Within r2SCAN, Ag2AlBSe4 (space group No. 82) is found to have a ρ of 5.42 g cm⁻³, an energy relative to competing phases of 38 meV per atom and an E_coh per atom of 3.63 eV/atom.
Na2MgSiS4 (space group No. 15) was studied in r2SCAN+rVV10, where its ρ equals 2.18 g cm⁻³, its energy relative to competing phases equals 48 meV per atom and its E_coh per atom equals 3.92 eV/atom.
Within r2SCAN+rVV10, AgAuHg (space group No. 107) is found to have a ρ of 15.13 g cm⁻³, an energy relative to competing phases of 63 meV per atom, an E_coh per atom of 2.56 eV/atom and a DOS(E_F) of 0.30 per eV per atom.
Within r2SCAN, AgZn2InSe4 (space group I-42m) is found to have a ρ of 5.50 g cm⁻³, an energy relative to competing phases of 16 meV per atom and an E_coh per atom of 2.97 eV/atom.